Simulation summary

WPBr in P-6m2
functional: PET-MAD-S 1.6 (machine-learned potential)
remark: doubtful: it includes the strain energy of another functional's geometry
ΔHf: 0.16 eV/atom

TaAlO4 in P-4m2, no. 115
functional: BLYP
remark: doubtful: it includes the strain energy of another functional's geometry
ΔHf: -2.90 eV/atom

ReMoS3Se in P-6m2, no. 187
functional: WC
remark: doubtful: it includes the strain energy of another functional's geometry
ΔHf: -0.61 eV/atom

Ge3Si11 in R3m, no. 160
functional: DFT (PBEsol)
ΔHf: 0.01 eV/atom

NbHf2CN2 in Immm, no. 71
functional: PET-MAD-S 1.6 (machine-learned potential)
ΔHf: -1.50 eV/atom

zincblende VN in F-43m, no. 216
functional: DFT-LDA
ΔHf: -1.25 eV/atom
observed: VN (face centred cubic, Fm-3m): formation enthalpy -218 kJ/mol

Ba3Mn2O5 in Immm
functional: PBE+U
ΔHf: -2.46 eV/atom

SnGeBi4Se8 in C2/m
functional: RPBE
remark: doubtful: it includes the strain energy of another functional's geometry
ΔHf: -0.29 eV/atom

LaSi in Cmcm, no. 63
functional: PET-OMat-S (machine-learned potential)
ΔHf: -0.74 eV/atom
observed: LaSi (Pnma): formation enthalpy -130 kJ/mol (298 K)

Rh2Ni in I4/mmm, no. 139
functional: DFT (PBEsol)
ΔHf: 0.05 eV/atom

Al2Cd4AgIr in R3m, no. 160
functional: SevenNet-l3i5 (machine-learned potential)
ΔHf: -0.09 eV/atom

InCo4Ge3 in R3, no. 146
functional: optB88-vdW
remark: doubtful: it includes the strain energy of another functional's geometry
ΔHf: -0.03 eV/atom

MoW2Si6 in Fmmm, no. 69
functional: DFT (PBE)
ΔHf: -0.39 eV/atom

H2CdGeO4 in Pm, no. 6
functional: SevenNet-l3i5 (machine-learned potential)
ΔHf: -1.23 eV/atom

ordered Ge0.4Si0.6 in C2/m, no. 12
functional: PET-OMat-S (machine-learned potential)
ΔHf: 0.01 eV/atom

Fe3Pt5 in Pm
functional: r2SCAN meta-GGA
remark: doubtful: it includes the strain energy of another functional's geometry
ΔHf: -0.19 eV/atom

Mn3Mg2LiO8 in R3m, no. 160
functional: DFT (PBEsol)
ΔHf: -2.17 eV/atom

TiWO4 in Cmmm, no. 65
functional: PBE+rVV10L
remark: doubtful: it includes the strain energy of another functional's geometry
ΔHf: -2.48 eV/atom

SrCa3O4 in C2/m
functional: DFT (PBE)
ΔHf: -2.86 eV/atom

SnGaCaH in P3m1, no. 156
functional: DFT (PBE)
ΔHf: -0.37 eV/atom

MnRuO4 in Pmmm, no. 47
functional: DFT (PBEsol)
ΔHf: -1.44 eV/atom

TiZrHf2S8 in P-42m, no. 111
functional: MACE-MPA-0 (machine-learned potential)
ΔHf: -1.24 eV/atom

CsRbGeF6 in P3m1, no. 156
functional: WC
remark: doubtful: it includes the strain energy of another functional's geometry
ΔHf: -2.76 eV/atom

Cu3Sn5O8 in P4mm, no. 99
functional: rVV10
ΔHf: -1.10 eV/atom